Simulation summary

1. Sc5Pd6In [Immm]: DFT (r2SCAN) closest Sc–Pd contact distance 2.78 Å, closest Pd–In contact distance 2.92 Å
2. Cl9 Cs3 In1 V2 [C2/m]: r²SCAN+U+rVV10 closest V–Cl contact distance 2.38 Å, closest In–Cl contact distance 2.91 Å, closest Cs–Cl contact distance 3.58 Å
3. Zr6As2O [C2/m]: DFT (r2SCAN) closest Zr–O contact distance 2.27 Å, closest Zr–As contact distance 2.74 Å
4. Ac1 Ba1 O6 Pu1 [P-31c]: DFT (r2SCAN) closest Pu–O contact distance 2.00 Å, closest Ac–O contact distance 2.51 Å, closest Ba–O contact distance 2.72 Å
5. Au1 Rh2 Ti2 [P4/mbm]: DFT (r2SCAN) closest Ti–Rh contact distance 2.54 Å, closest Rh–Au contact distance 2.82 Å
6. Nb2Mn4Si5 [Ibam]: DFT (r2SCAN) closest Mn–Si contact distance 2.35 Å, closest Nb–Si contact distance 2.55 Å
7. Rb3 S8 Tl1 W2 [P-3m1]: r²SCAN+rVV10 closest W–S contact distance 2.16 Å, closest Tl–S contact distance 2.99 Å, closest Rb–S contact distance 3.28 Å
8. Ca1 O6 Ru2 [Pnma]: DFT (r2SCAN) closest Ru–O contact distance 1.90 Å, closest Ca–O contact distance 2.37 Å
9. Co1 Si1 Sm1 [P4/nmm]: DFT (r2SCAN) closest Co–Si contact distance 2.34 Å, closest Sm–Co contact distance 2.92 Å
10. As3 Ba3 Ti1 [Cmce]: r²SCAN+rVV10 closest Ti–As contact distance 2.50 Å, closest Ba–As contact distance 3.24 Å
11. As1 C1 Se2 Y4 [P2/m]: DFT (r2SCAN) closest Y–C contact distance 2.57 Å, closest Y–As contact distance 2.79 Å, closest Y–Se contact distance 2.86 Å
12. K4CeU3S8 [R-3m]: r²SCAN+rVV10 closest U–S contact distance 2.83 Å, closest Ce–S contact distance 2.86 Å, closest K–S contact distance 3.17 Å
13. Cl8 Tl5 Y1 [C2]: r²SCAN+rVV10 closest Y–Cl contact distance 2.64 Å, closest Tl–Cl contact distance 2.95 Å
14. CaPb3I2Br6 [C2/m]: r²SCAN+rVV10 closest Ca–Br contact distance 2.88 Å, closest Pb–Br contact distance 3.03 Å, closest Pb–I contact distance 3.17 Å
15. As1 H1 Li2 S4 [Pmn21]: DFT (r2SCAN) closest H–S contact distance 1.35 Å, closest As–S contact distance 2.13 Å, closest Li–S contact distance 2.41 Å
16. Cu1 F6 Pb1 [P-1]: DFT (r2SCAN) closest Cu–F contact distance 1.91 Å, closest Pb–F contact distance 2.04 Å
17. C15H19NO5 [P-1]: r²SCAN+rVV10 closest H–O contact distance 0.97 Å, closest C–H contact distance 1.08 Å, closest C–O contact distance 1.22 Å, closest O–N contact distance 1.22 Å, nearest-neighbour C–C distance 1.38 Å
18. Ag1 Cu1 O2 [P2/m]: r²SCAN+U closest Cu–O contact distance 1.93 Å, closest Ag–O contact distance 2.15 Å
19. Ca2CoPt3Si4 [P-4m2]: DFT (r2SCAN) closest Co–Si contact distance 2.40 Å, closest Pt–Si contact distance 2.40 Å, closest Ca–Pt contact distance 3.16 Å
20. ScZr2N3 [P-3m1]: DFT (r2SCAN) closest Sc–N contact distance 2.27 Å, closest Zr–N contact distance 2.28 Å
21. In1 Ir1 Pd1 Y1 [F-43m]: DFT (r2SCAN) closest Ir–In contact distance 2.90 Å, closest Y–Ir contact distance 2.90 Å, closest Y–Pd contact distance 2.90 Å
22. Ag1 Fe1 P1 Sr1 [P4/nmm]: DFT (r2SCAN) closest Fe–P contact distance 2.31 Å, nearest-neighbour Ag–Ag distance 2.73 Å, closest Sr–P contact distance 3.14 Å
23. Ba6PuO8 [Fm-3m]: r²SCAN+U closest Pu–O contact distance 2.27 Å, closest Ba–O contact distance 2.73 Å
24. Ag1 Cl6 Cs1 Hg2 [C2/c]: r²SCAN+rVV10 closest Hg–Cl contact distance 2.36 Å, closest Ag–Cl contact distance 2.45 Å, closest Cs–Cl contact distance 3.38 Å
25. Cr1 Pa1 S4 [C2/c]: DFT (r2SCAN) closest Cr–S contact distance 2.41 Å, closest Pa–S contact distance 2.57 Å
26. FrNaBr2 [P4/nmm]: r²SCAN+rVV10 closest Na–Br contact distance 2.75 Å, closest Fr–Br contact distance 3.60 Å
27. Cd3 Sb3 Tl2 [C2/m]: r²SCAN+rVV10 nearest-neighbour Sb–Sb distance 2.83 Å, closest Cd–Sb contact distance 2.84 Å, closest Cd–Tl contact distance 3.30 Å, closest Tl–Sb contact distance 3.37 Å
28. Bi2 Cd1 O6 Pb1 [R3]: DFT (r2SCAN) closest Pb–O contact distance 2.14 Å, closest Cd–O contact distance 2.23 Å, closest Bi–O contact distance 2.24 Å
29. C7H6MnN4O2 [P21/c]: r²SCAN+rVV10 closest N–H contact distance 1.02 Å, closest C–H contact distance 1.08 Å, nearest-neighbour N–N distance 1.17 Å, closest C–O contact distance 1.27 Å, nearest-neighbour C–C distance 1.38 Å, closest Mn–O contact distance 2.06 Å
30. Hf2Ir5Sn [Pbam]: DFT (r2SCAN) closest Hf–Ir contact distance 2.71 Å, closest Ir–Sn contact distance 2.73 Å, nearest-neighbour Ir–Ir distance 2.79 Å
31. Rb2Cd3(SO4)3(OH)2·2H2O [Cmc21]: DFT (r2SCAN) closest H–O contact distance 0.97 Å, closest S–O contact distance 1.47 Å, closest Cd–O contact distance 2.26 Å, closest Rb–O contact distance 2.96 Å
32. UNpN2 [R-3m]: DFT (r2SCAN) closest U–N contact distance 2.41 Å, closest Np–N contact distance 2.49 Å